Simulation summary

compound & symmetry & method & theoretical band gap [eV] \\
\hline
Bi2Sb2Se3S3 & Pm & HSE06@PBE & 0.47 \\